{"formula": "SnGe9", "sg": "Cm", "xc": "DFT-PBEsol", "lowest optical phonon at the zone centre (negative if imaginary) [cm⁻¹]": 52.44}
{"formula": "rhombohedral Ge₈Si₇C", "sg": "#160", "xc": "DFT-PBEsol", "lowest optical phonon at the zone centre (negative if imaginary) [cm⁻¹]": 40.47}
{"formula": "hexagonal diamond silicon", "case": "+1.5% biaxial strain in (0001), no Poisson relaxation", "xc": "EDIP (force field)", "lowest optical phonon at the zone centre (negative if imaginary) [cm⁻¹]": 183.1}
{"formula": "tetragonal GaLa₂Ca", "sg": "#99", "xc": "DFT-PBEsol", "lowest optical phonon at the zone centre (negative if imaginary) [cm⁻¹]": 63.46}
{"formula": "trigonal TiZrHfSe₆", "sg": "#149", "xc": "optB88-vdW", "lowest optical phonon at the zone centre (negative if imaginary) [cm⁻¹]": 58.70}
{"formula": "orthorhombic Pd₂W", "sg": "#71", "case": "ε_biax = +3% in the (001) plane", "xc": "PET-MAD-S 1.6 (machine-learned potential)", "lowest optical phonon at the zone centre (negative if imaginary) [cm⁻¹]": 94.59}
{"formula": "hexagonal Co₃N (tricobalt nitride)", "sg": "#182", "xc": "DFT-r2SCAN", "remark": "doubtful: the result may have an error that comes from the set-up or the analysis", "lowest optical phonon at the zone centre (negative if imaginary) [cm⁻¹]": -673.2}
{"formula": "GeSi3", "sg": "P-4m2", "case": "-1.5% biaxial strain in the (001) plane", "xc": "DFT-r2SCAN", "lowest optical phonon at the zone centre (negative if imaginary) [cm⁻¹]": 130.0, "mean lattice thermal conductivity at 300 K [W/(m K)]": 92.70, "lattice thermal conductivity across the c axis at 300 K [W/(m K)]": 96.57, "lattice thermal conductivity along the c axis at 300 K [W/(m K)]": 84.95, "mean lattice thermal conductivity at 300 K with a single isotope of each element [W/(m K)]": 103.7, "lab value": "Si0.75Ge0.25 (alloy, amorphous): thermal conductivity = 0.76 W/(m K) (film, differential 3-omega), thermal conductivity = 0.76 W/(m K) (298 K, cross-plane, sputtered film)"}
{"formula": "Sn2GeSi", "sg": "C2", "xc": "PET-OMat-S (machine-learned potential)", "lowest optical phonon at the zone centre (negative if imaginary) [cm⁻¹]": 55.25}
{"formula": "trigonal Al₂Ni₂Ge", "sg": "#164", "xc": "DFT-r2SCAN", "lowest optical phonon at the zone centre (negative if imaginary) [cm⁻¹]": 135.4}
{"formula": "cubic CoRhFeSi", "sg": "#216", "case": "under uniaxial strain of +2% in the [001] direction, other dimensions fixed", "xc": "DFT-r2SCAN", "lowest optical phonon at the zone centre (negative if imaginary) [cm⁻¹]": 195.2}
{"formula": "cubic SnInAu", "sg": "#216", "xc": "PET-OMAD-S (machine-learned potential)", "lowest optical phonon at the zone centre (negative if imaginary) [cm⁻¹]": 111.0}